Calculations on NaSi6 (Cmcm) with hybrid DFT (HSE06) yield a theoretical band gap of 0.00 eV. Calculations on a (010) film of Ni2SnSb (about 10 Å thick (on the ordered crystal's own axes)) with HISS yield a theoretical band gap of 0.00 eV. Calculations on tetragonal SnGaAu₂La(100) (P4/nmm) (film thickness 9.1 Å) with hybrid DFT (HSE06) yield a theoretical band gap of 0.00 eV. With HSEsol, we obtain for the (010) surface of BeCd2SeTe2 (Imm2) (8.5 Å film) a theoretical band gap of 1.96 eV. With hybrid DFT (HSE06), we obtain for cubic InZnAuSc (F4̄3m) a theoretical band gap of 0.00 eV. Calculations on rhombohedral AlGa₈Ni₆(101̄1) (R3̄) (film thickness 11.1 Å) with hybrid DFT (HSE06) yield a theoretical band gap of 0.00 eV. Experiment gives bulk CdAg2GeS4 (orthorhombic) a band gap of 2.32 eV. With hybrid DFT (HSE06), we obtain for tetragonal CdAg₂GeS₄(100) (I4̄2m) (film thickness 8.4 Å) a theoretical band gap of 1.35 eV. With hybrid DFT (HSE06), we obtain for orthorhombic GaV₃C(110) (Cmcm) (film thickness 5.7 Å) a theoretical band gap of 0.00 eV. Calculations on hexagonal GaPd₂La(112̄0) (P6₃/mmc) (film thickness 11.0 Å) with hybrid DFT (HSE06) yield a theoretical band gap of 0.00 eV. With DFT (r2SCAN), we obtain for tetragonal Au₂SiTe₄(101) (I4̄2m) (film thickness 10.4 Å) a theoretical band gap of 0.00 eV. Calculations on orthorhombic BiGa₂SbO₈ (Cmmm) with DFT-PBEsol yield a theoretical band gap of 0.00 eV. With HISS, we obtain for a (010) slab of CuAl (~8 Å thick, indexed on the ordered crystal's axes, outermost Al replaced by In) a theoretical band gap of 0.00 eV. Calculations on tetragonal Rh₃MnHf₄(110) (P4/mmm) (film thickness 11.4 Å) with hybrid DFT (HSE06) yield a theoretical band gap of 0.00 eV. With HISS, we obtain for the (001) surface of CaPbO3 (Pnma) (8.5 Å film) a theoretical band gap of 2.10 eV. With GW (G0W0 from r²SCAN), we obtain for Sr2ScAgTe4 (P2/m) a theoretical band gap of 1.33 eV. Calculations on orthorhombic InCu₂Pd₃ (Cmmm) with hybrid DFT (HSE06) yield a theoretical band gap of 0.00 eV. With sX-LDA, we obtain for monoclinic MgLiCl₂Br(010) (P2₁/m) (film thickness 11.3 Å) a theoretical band gap of 5.37 eV. Calculations on a (001) slab of In₄Ni₄Ca₃ (~8 Å thick, indexed on the ordered crystal's axes, outermost In replaced by Ga) with HISS yield a theoretical band gap of 0.00 eV. Calculations on a (001) slab of TiNa₂O₃ (~8 Å thick, outermost Na replaced by Ag) with HSEsol yield a theoretical band gap of 3.85 eV. With HSEsol, we obtain for monoclinic Pd₅S₂(001) (C2/c) (film thickness 10.7 Å) a theoretical band gap of 0.00 eV. When bulk In2O3 (corundum (α), R-3c) is measured, the optical gap is 3.7 eV. Calculations on the (0001) surface of corundum-type In2O3 (R-3c) (7.3 Å film) with HLE17 yield a theoretical band gap of 2.41 eV. Calculations on monoclinic SnInNi₆Sc₈ (P2/m) with HSEsol+SOC yield a theoretical band gap of 0.00 eV. With hybrid DFT (HSE06), we obtain for trigonal Co₂CdF₆(101̄0) (P3̄1m) (film thickness 17.9 Å) (remark: doubtful: the cells may be in different spin or electronic states, so their differences needn't come from the stated change) a theoretical band gap of 3.78 eV. With hybrid DFT (HSE06), we obtain for cubic MoVNb₂(110) (F4̄3m) (film thickness 4.5 Å) a theoretical band gap of 0.00 eV.